Calculated properties

interstitial H in a non-crystalline In-Ga-Zn mixed oxide (In:Ga:Zn = 3:2:1 by moles of metal), site mean by DFT (r2SCAN) (remark: a learned potential made the glass; not checked against measurements; in r2SCAN it would probably ionise first at some sites) → lowest single-jump barrier, M–H → M′–H, charge -1 0.75 eV
rutile (TiO2), Ar_i by DD-RSH-CAM (remark: the carriers may be the host's own; a lower state may be missing; this method missed its lab check) → lowest thermodynamically stable charge state 0.00 e